DFT results

electron-impact cracking of RuI₂(CO)₄ gas to RuI(CO)₄⁺ + I + 2e⁻ by PBE0-D3(BJ)//ωB97X-D3(BJ) (remark: not checked against measurements; includes a large, rough spin-orbit shift) => thermochemical threshold energy at 0 K 9.68 eV
an In dangling bond (backed by two P and one O) near the interface of Al2O3 on In-terminated InP(001), 0.3 Å into the InP from interface 2, the lower cation-terminated (001) face of InP against Al2O3 by HISS (remark: one site in one model; shallow levels aren't counted; the defect moves or rebonds away from this site) => stable charge across the gap of InP 1 e
adsorbed HCOO on Mo(110) with preadsorbed Cl at 5.3 atoms/nm², lateral cell area: 1.12 nm² by RPBE//rev-vdW-DF2 (remark: the same calculation in rev-vdW-DF2 missed its lab check on clean surfaces; the layer rearranges into a higher form than its reference, and a lower one may exist) => formation energy (against H2O(g), CH4(g) and H2(g)) 1.34 eV, change in adsorption energy from the clean surface (positive if weaker) 0.35 eV
free-standing ZrO₂ slab (parent phase: polar orthorhombic Pca21, orientation: (101), cation layers: 8), polarization along c, H₂O adsorbed on both sides, 5 per side per 37 Å² surface cell by r2SCAN+rVV10 (remark: not checked against measurements; it may have no barrier to the lower form; only metastable) => mean cation Bader charge in cation layer 7 (counted from the polarization's positive face) 2.70 e, mean cation Bader charge in cation layer 8 (counted from the polarization's positive face) 2.71 e
clean W(110) surface, reaction Hf(NMe2)4 → Hf(NMe2)3* + NMe2* (Hf(NMe2)4 = tetrakis(dimethylamido)hafnium) at a full inhibitor layer of hexanethiol (bound by HexSH → C6H13S* + ½ H2; 6.1 per nm²), 1.48 nm² supercell, gas pressure 10 Pa by transition-state theory on optB88-vdW//r2SCAN+rVV10 (remark: not checked against measurements; from a constrained structure, not a true saddle; the inhibitors move aside, over an unknown barrier; with estimated vibrations) => log10 of the rate constant of the reaction from the adsorbed state in s⁻¹ (250 °C) -118.0
polar orthorhombic Hf₀.₅Zr₀.₅O₂(001) thin film (space group Pca2_1) with silicon-terminated CoSi₂(001) top and bottom electrodes shorted together, thickness 10 cation planes, ordered alloy, CoSi₂ (fluorite structure) strained to the film, abrupt single-domain model, P relative to cubic fluorite by PBEsol on r2SCAN+rVV10 geometries (remark: the same calculation in r2SCAN+rVV10 missed its lab check; the electrode is strained by up to 5.1%; includes any change in the interface's bonding) => change in the electron barrier on polarization switching (pointing away from the electrode minus toward it) 0.03 eV
a-InGaZnO₄ (low density, 5.53 g/cc), Zn atom (bonded to 4 O; to 3 O without the defect; 2.18 Å from the defect) at an O vacancy (charge +2; the missing O was bonded to 1 Ga and 2 Zn; nearest metals Zn at 2.2 Å, Ga at 2.3 Å, Zn at 2.5 Å, Zn at 3.1 Å and Ga at 3.7 Å) by r2SCAN (remark: not checked against measurements; a learned potential made the glass; without the cell's charged background, about 0.2 eV higher per unit of positive charge; with the core hole its sign may differ) => initial-state Zn 1s binding-energy shift (relative to its element's mean in the defect-free film) 0.76 eV, initial-state Zn 1s binding-energy shift (relative to the same atom without the defect) 0.69 eV
AlMe3 adsorbed on bare Si(111), with adatoms and rest atoms (2×2), 0.65 intact molecules per nm² by r2SCAN+rVV10 (remark: at best metastable, as a reacted form is lower in r2SCAN+rVV10) => deformation energy of the surface 0.05 eV, deformation energy of the adsorbate 0.43 eV, interaction energy of the deformed adsorbate and surface -1.62 eV, nonlocal dispersion term of the adsorption energy -0.29 eV
Cp2Ru + O₂ thermal ALD of Ru on an Ru(10-15) substrate, doses: 10 Pa for 2 s then 100 Pa for 10 s, with 5 s purges by a mean-field microkinetic model on RPBE//rev-vdW-DF2 (worse than guessing on published processes) (remark: this model missed its lab check; every site acts as a step edge in the model; the precursor already loosens a ligand as it lands; the model has no sink for the precursor's carbon, so any that stays limits growth; saturation is unsure, as dense layers rebuild the surface; self-limited growth) => net Ru growth per cycle (200 °C) 1.2 atoms/nm²
one Rh atom on a free-standing octahedral (1T) HfSe₂ monolayer missing one Se atom from the upper face and a nearest Se atom from the lower face, where the adatom comes to rest by r2SCAN+rVV10 => Bader charge of Rh -1.09 e, shortest Rh-Hf distance 2.53 Å
gaseous TiCl3(NEt2), name: trichloro(diethylamido)titanium by ωB97X-D3(BJ) => Hirshfeld charge on the Ti atom 0.42 e, least positive Hirshfeld charge on one Cl atom -0.19 e, most positive Hirshfeld charge on one Cl atom -0.15 e, Hirshfeld charge on the diethylamido ligand 0.09 e
scission of surface-bound Hf(HI)(NH) into surface-bound Hf(NH) and HI on the Hf/N termination of HfN(100) by harmonic transition-state theory on RPBE//rev-vdW-DF2 (remark: the program warned about an electronic state; freeing the products takes more than this barrier; a reactant or product has no intact minimum; further bonds break past the saddle) => log10 of the forward rate constant in s⁻¹ (200 °C) 7.5, log10 of the forward rate constant in s⁻¹ (300 °C) 8.4, log10 of the forward rate constant in s⁻¹ (400 °C) 9.0
pristine TiN(100), reaction HfCl4 → HfCl3* + Cl* at a full inhibitor layer of acetylacetone (enol) (bound by Hacac → C5H7O2* + ½ H2; 3.4 per nm²), less one molecule per cell,, 1.78 nm² supercell, gas pressure 10 Pa by transition-state theory on optB88-vdW//r2SCAN+rVV10 (remark: not checked against measurements; from a constrained structure, not a true saddle; the rate leaves out the wait in a deeper state, so may be far too fast; the top may be a constrained point on the way into the layer; with estimated vibrations) => log10 of the reverse rate constant in s⁻¹ (250 °C) -3.1, log10 of the reaction probability per collision (250 °C) 0.0
wurtzite-type Al₀.₇₅Y₀.₂₅N(0001) capacitor with Si-terminated CoSi₂(111) electrodes at zero bias, 8 cation planes thick, ordered alloy with zigzag chains of the rarer cation, fluorite-type CoSi2 strained to fit the film, abrupt single-domain model by PBEsol on r2SCAN+rVV10 geometries (remark: the same calculation in HSE06 missed its lab check; an electrode reconstructed) => electron barrier (interface that the polarization points away from) 0.64 eV, electron barrier (interface that the polarization points toward) 1.13 eV, hole barrier (interface that the polarization points away from) 2.10 eV, hole barrier (interface that the polarization points toward) 1.60 eV
barium magnesium germanide BaMg₂Ge₂ (I4/mmm), cell and coordinates from the r²SCAN meta-GGA by r2SCAN with spin–orbit coupling => mean Fermi velocity 4.85 ×10⁵ m/s
amorphous HfO2 with 6.7 OH per nm², carrying the product of O-H* + RuO4 → O-RuO3(OH)*, reaction RuO3(OH)* + H2 → (RuO3(OH)·H2)* (with its H-H bond parted), 1.19 nm² supercell, gas pressure 10 Pa by transition-state theory on optB88-vdW//r2SCAN+rVV10 (remark: not checked against measurements; one patch of a glass that a learned potential made) => Arrhenius activation energy of the reaction from the adsorbed state (250 °C) 0.24 eV, log10 of the rate constant of the reaction from the adsorbed state in s⁻¹ (250 °C) 8.5, log10 of the reverse rate constant in s⁻¹ (250 °C) -14.6, log10 of the reaction probability per collision (250 °C) -3.6
Y-doped wurtzite GaN with Y on 33.3% of cation sites, 0 GPa, Ga₃₂Y₁₆N₄₈ quasirandom supercell, single configuration, one polar domain by LDA (remark: not checked against measurements) => elastic constant C11 238 GPa, elastic constant C12 132 GPa, elastic constant C13 123 GPa, elastic constant C33 214 GPa, elastic constant C44 61 GPa
the reaction CHOH* → COH* + H* on Al-terminated Al3Ta(110) by optB88-vdW//rev-vdW-DF2 (remark: the same calculation in rev-vdW-DF2 missed its lab check) => activation barrier from the adsorbed reactant 1.08 eV
vicinal 4H-SiC(000-1) surface with bilayer steps and H termination, reaction SiCl2(g) + H* → SiHCl2* (insertion in a surface bond) at a surface Si atom at a step's edge, lateral cell area of 2.62 nm² by transition-state theory on ωB97M-V//r2SCAN+rVV10 with a CCSD(T) cluster correction (remark: not checked against measurements) => log10 of the rate of crossing the barrier in s⁻¹ (from the gas at 1 Torr, per free site, 1100 °C) -0.1, log10 of the rate of crossing the barrier in s⁻¹ (from the gas at 1 Torr, per free site, 1350 °C) 0.3, log10 of the rate of crossing the barrier in s⁻¹ (from the gas at 1 Torr, per free site, 1600 °C) 0.6, log10 of the rate constant of crossing the barrier in s⁻¹ (from the adsorbed state, 1100 °C) 8.7, log10 of the rate constant of crossing the barrier in s⁻¹ (from the adsorbed state, 1350 °C) 9.3, log10 of the rate constant of crossing the barrier in s⁻¹ (from the adsorbed state, 1600 °C) 9.7
[Hf(C₁₀H₁₂N₂O₈)(H₂O)₂] dissolved in water, dodecahedral, singlet, ligand bound by 2 amine N and 4 carboxyl O; ligand, in any protonation state: ethylenediaminetetraacetate by ωB97M-V/SMD//B3LYP-D4 with no outer waters => HOMO energy -10.386 eV, LUMO energy (may be a diffuse state) 0.604 eV, continuum solvation energy -233.0 kJ/mol, dipole moment 2.62 D
N on O's site in amorphous In-Ga-Zn oxide (In:Ga:Zn = 5:1:3), at an O site originally bonded to Zn at 1.91 Å, Zn at 1.99 Å, In at 2.25 Å by DD-PBE0 (remark: a learned potential made the glass; not checked against measurements, and a related check on crystals missed; a single hole may be bound too weakly; one site in one model) => effective correlation energy U -0.50 eV
α-cristobalite SiO2(101) with 4.9 single silanols per nm², reaction O-SiH(NMe2)2* + H → O-Si(NMe2)2* + H2 (hydrogen abstraction by a radical; following O-H* + SiH(NMe2)3 → O-SiH(NMe2)2* + HNMe2; the grafted Si is bonded to one O of the surface), 1.63 nm² cell by ωB97M-V//r2SCAN+rVV10 with a CCSD(T) cluster correction (remark: not checked against measurements) => adsorption energy before reaction (negative if bound) 0.13 eV, reaction energy (from the separated reactants to the separated products) -0.37 eV, reaction energy (from the separated reactants to the adsorbed products, before desorption) -0.42 eV, desorption energy of the gaseous product 0.04 eV
α-gallium oxide, Cr_{Ga} by DD-RSH-CAM (remark: less sure for a partly filled d or f shell; the host's gap may be too wide; this method missed its lab check) => transition level above valence band (+2/+1) 1.11 eV, transition level below conduction band (+2/+1) 4.80 eV, transition level above valence band (+1/0) 1.59 eV, transition level below conduction band (+1/0) 4.31 eV
rutile tin dioxide (P4₂/mnm), Y_{Sn}, most stable geometry for each charge state by DD-r2SCAN (remark: not checked against measurements) => transition level above valence band (0/-1) 1.16 eV, pressure coefficient of the transition level's height above the valence band (0/-1) -3 meV/GPa, pressure coefficient of the transition level's depth below the conduction band (0/-1) 57 meV/GPa